Calculated properties

GGA-PBEsol gives Pb7STe6 in R-3m, No. 166 an E_form of -0.39 eV atom⁻¹. DFT-LDA predicts that KTaN2 in I-42d (remark: doubtful: it includes the strain energy of another functional's geometry) has an E_form of -1.14 eV atom⁻¹. GGA-PBEsol gives the silver lithium gallium fluoride Ag2LiGaF6 in Fm-3m, No. 225 an E_form of -2.00 eV atom⁻¹. HSE06+D3(BJ) predicts that Ca3Sb2S4Te2 in R-3m, No. 166 has an E_form of -1.47 eV atom⁻¹. PET-MAD-S 1.6 (machine-learned potential) predicts that SrPbF6 (strontium hexafluoroplumbate) in Fm-3m, No. 225 has an E_form of -2.93 eV atom⁻¹. GGA-PBEsol gives cubic cesium hafnium bromide an E_form of -1.84 eV atom⁻¹. When it is measured, the formation enthalpy is -1793 kJ/mol (298 K). HSE predicts that C40 vanadium disilicide in P6422, No. 181 has an E_form of -0.54 eV atom⁻¹. When it is measured, the formation enthalpy is -125.6 kJ/mol, or -0.4339 eV/atom (hexagonal). GGA-PBEsol gives Sn3Ge2Si in P3m1, No. 156 an E_form of 0.07 eV atom⁻¹.